Computed values

A surface O atom (bonded to H and 2 Al, and to Al of the adsorbate; 0.1 Å above the adsorbate-free surface's top heavy atom) beside the adsorbed product of the step O-H* + O-AlMe2* → (O)2AlMe* + CH4 (earlier: AlMe3 monomer binds at O-H and loses Me as CH4) on hydroxylated alpha-phase Al2O3 (0001) with 15.3 × 10¹⁴ bridging OH groups per cm² (adsorbed at an areal density of 0.73/nm²) was studied in r²SCAN ΔSCF on r²SCAN+rVV10 geometries (remark: its lab check passed, but had no case like this; the product may have lower forms), where its core-level O 1s binding energy (from the vacuum level of the adsorbate-free surface, calibrated to one measured line) equals 537.23 eV, its core-level O 1s binding-energy shift (relative to the substrate's own line) equals 2.99 eV, its initial-state part of the O 1s shift (relative to the substrate's own line) equals 2.20 eV and its final-state (screening) part of the O 1s shift (relative to the substrate's own line) equals 0.79 eV.
An O atom (in C4H13HfN2O; bonded to H and Hf, and to Hf of the surface) of the adsorbed product of the step O-Hf(NMe2)3* + H2O → O-Hf(NMe2)2(OH)* + HNMe2 (earlier: Hf(NMe2)4 binds at O-H and loses NMe2 as HNMe2) on hydroxylated monoclinic HfO2(001), with 7.6 bridging OH per nm² (coverage 0.95 per nm²) was studied in PBEsol ΔSCF on r²SCAN+rVV10 geometries (remark: its lab check passed, but had no case like this; the product may have lower forms), where its core-level O 1s binding energy (from the vacuum level of the adsorbate-free surface, calibrated to one measured line) equals 536.92 eV and its core-level O 1s binding-energy shift (relative to the substrate's own line) equals 1.51 eV.
Within PBEsol ΔSCF on r²SCAN+rVV10 geometries, a surface O atom (bonded to H and Si, and to Ru of the adsorbate; level with the adsorbate-free surface's top heavy atom) beside the adsorbed product of the step O-Ru(C5H5)* + O3 → O-Ru(C5H5O3)* (earlier: RuCp2 binds at O-H and loses Cp as CpH) on α-cristobalite SiO2(101) surface with 4.9 single silanol groups per nm² (adsorbed at an areal density of 0.61/nm²) (remark: its lab check passed, but had no case like this; the product may have lower forms) is found to have a core-level O 1s binding energy (from the vacuum level of the adsorbate-free surface, calibrated to one measured line) of 539.00 eV and a core-level O 1s binding-energy shift (relative to the substrate's own line) of 1.06 eV.